Computed values

| Crystal | Symmetry | Theory | Remark | Mean electron effective mass [electron masses] |
|---|---|---|---|---|
| C₄H₁₀ | P2₁/c | HISS | doubtful | 2.02 |